formula, symmetry, case, functional, remark, result
CsCl-type LiPb, -, cell and coordinates from the r²SCAN meta-GGA, HSE06 + Boltzmann transport with a constant mean free path, the same calculation in r2SCAN missed its lab check; the lattice has imaginary phonons at 295 K in one or more functionals, 1/(e·abs(mean R_H)) at 295 K 60.2 ×10²² cm⁻³; Hall mobility per nm of mean free path at 295 K 0.123 cm²/Vs
amorphous ternary oxide containing indium and gallium in a mole ratio of 1 to 1, -, "O atom (bonded to 4 In and 1 Ga; 3.11 Å from the defect) at an O vacancy holding one H (charge -1; as H on metal; the missing O was bonded to 4 In; nearest metals In at 2.1 Å, In at 2.3 Å, In at 2.3 Å, In at 2.6 Å and Ga at 3.1 Å)", r2SCAN, "such values missed their lab check; a learned potential made the glass; it may ionize in a larger cell; metals trap two of the electrons, and in HSE06 such forms are almost never as stable as charge +1; the sign means little, as η is near 1", ¹⁷O C_Q -1.77 MHz; EFG asymmetry parameter η 0.96
unimolecular decomposition of CdBr2(g) to CdBr(g) and Br(g), -, -, r²SCAN-D4//ωB97X-D3(BJ), not checked against measurements, energy required to break the bond at T = 0 K 3.41 eV
the aqueous cleavage of the Si-Si bond of Si(OH)3-SiH3 (a cluster model of silicon) by water, -, "3 further explicit waters, in pure water, associative path", ωB97M-V/SMD//B3LYP-D4, this method missed its lab check, "reactant complex (RC) electronic energy relative to infinitely separated reactants -41.1 kJ mol⁻¹; E_el(TS1, Si-O formation) − E_el(separated reactants) 5.3 kJ mol⁻¹; electronic energy of formation of the first intermediate (adduct) from the isolated reactants 1.1 kJ mol⁻¹; electronic energy of the second transition state relative to the separated reactants (Si-Si breaks and H transfer) 44.5 kJ/mol; electronic energy of the second intermediate (bond cleaved, new group on the central atom) relative to the separated reactants 31.7 kJ mol⁻¹; TS3 electronic energy relative to the sum of the isolated reactant energies (3-fold H transfer) 38.5 kJ mol⁻¹"
AlSb, F-43m, "(111) CTB, ortho-twin, ε_⊥ = −3%, work term at constant σ_⊥ included, boundary spacing 34 Å", TASK on r²SCAN geometries, not checked against measurements; a shift away from the gap comes only from the repetition, theoretical bandgap narrowing -0.018 eV; ΔE_v relative to the perfect crystal -0.003 eV; conduction band minimum relative to that of the pristine bulk 0.015 eV
a-SiO2 with a surface OH coverage of 4.1 per nm², -, "tetrakis(tert-butoxo)hafnium adsorbed on a full inhibitor layer of trimethoxy(propyl)silane (bound by Si(nPr)(OMe)3 + H* → SiC5H13O2* + CH4O; 2.8 per nm²), supercell area 1.45 nm², p_gas = 10 Pa", transition-state theory on rev-vdW-DF2//r²SCAN+rVV10, not checked against measurements; one patch of a glass that a learned potential made; the slab has a lower form; with estimated vibrations, "log₁₀ of the equilibrium fractional surface coverage of the undissociated molecule at 250 °C, reactions excluded -10.3"
Cl-terminated Si(100)-(2×1) (one Cl per dimer atom), -, "surface Cl atom (bonded to Si; 1.1 Å below the adsorbate-free surface's top heavy atom) beside intact adsorbed imidazole, surface coverage 0.85 nm⁻²", r²SCAN on r²SCAN+rVV10 geometries, a bond of the surface opens, "Bader effective charge of chlorine in the ground state -0.70 e; final-state partial charge on Cl from Bader analysis, including the charge of the core hole -0.05 e"
amorphous HfO2 surface at a coverage of 6.7 OH per nm², -, "surface O atom (bonded to 2 H and Hf; donating an H bond to Cl, donating an H bond to O; 1.2 Å below the adsorbate-free surface's top heavy atom) beside intact adsorbed BCl3, surface coverage 0.84 nm⁻²", r²SCAN+rVV10, "one small patch, and a learned potential made the glass; a bond of the surface opens", shortest O–H bond 0.98 Å; longest O–H bond length 1.03 Å; length of the O–Hf bond 2.14 Å; H···O hydrogen-bond length (as donor) 1.54 Å; H···Cl hydrogen-bond length (as donor) 2.05 Å
a-TiO2 with a surface OH coverage of 4.1 per nm², -, "reaction RuCpEt(CO)2 → Ru(C5H5)Et(CO)* + CO (RuCpEt(CO)2 = dicarbonyl(cyclopentadienyl)(ethyl)ruthenium), surface cell area 1.46 nm²", r²SCAN+rVV10, this method missed its lab check on barriers; one patch of a glass that a learned potential made, surface reaction barrier starting from the adsorbed state 2.16 eV; saddle-point energy relative to the isolated reactants 1.19 eV
Co, Fm-3m, "freestanding 0.8-nm-thick (111)-oriented thin film, 4 monolayers, 300 K, transport along [10-1]", PBEsol, not checked against measurements; a lower magnetic state may have been missed, width-normalized ballistic conductance at ΔE_F = -0.2 eV 12.8 G₀/nm; width-normalized ballistic conductance at ΔE_F = -0.1 eV 12.5 G₀/nm; width-normalized ballistic conductance at ΔE_F = +0.1 eV 14.2 G₀/nm; width-normalized ballistic conductance at ΔE_F = +0.2 eV 15.6 G₀/nm
HBr adsorbed on monolayer MoS2 (freestanding), -, "undissociated, 0.72 molecules/nm²", ωB97M-V//r²SCAN+rVV10, not checked against measurements, "adsorption energy, defined as E(adsorbate/surface) − E(surface) − E(free adsorbate) -0.18 eV"
the gas-phase dissociative electron attachment e⁻ + GeCl2(NEt2) → GeCl2 + NEt2⁻, -, -, r²SCAN-D4//ωB97X-D3(BJ), not checked against measurements, reaction threshold energy from thermochemistry at 0 K 0.62 eV
the fcc Cu(111) / 1 atomic plane of bcc W(110) / fcc Cu(111) junction, -, "listed from the bottom up, matched at 9:7:9 surface cells, strained by up to 1.7%, each crystal's close-packed rows turned from the last one's by 7° then 7°, the two leads aligned", r2SCAN, an idealized interface, interplanar spacing across the interface between W and the upper Cu 2.22 Å; separation of the closest W–Cu atom pair across the boundary between the W and the upper Cu 2.60 Å
m-ZrO2, -, "Zr interstitial, defect charge -1, electron spin 1/2, point symmetry ~C1", PBEsol on HSE06 geometries, -, total net spin on oxygen atoms 0.28 electrons; total net spin on zirconium atoms 0.72 electrons
dissociation of adsorbed CH3C(O)2CHC(CH3)O into adsorbed acetylacetonate and adsorbed O on Ru(10-15), -, acac: acetylacetonate, harmonic transition-state theory on rev-vdW-DF2, this method missed its lab check on barriers, "log10 of the forward rate coefficient in s⁻¹ at 200 °C 8.3; log10 of the forward rate coefficient in s⁻¹ at 300 °C 9.2; log10 of the forward rate coefficient in s⁻¹ at 400 °C 9.9; log10 k_b (s⁻¹ per site, unit coverages) at 300 °C -0.4"
CHNH adsorbed on the Mo(111) surface, -, -, r²SCAN+rVV10//rev-vdW-DF2, the same calculation in rev-vdW-DF2 missed its lab check, "formation energy referenced to gas-phase CH4, NH3 and H2 0.60 eV"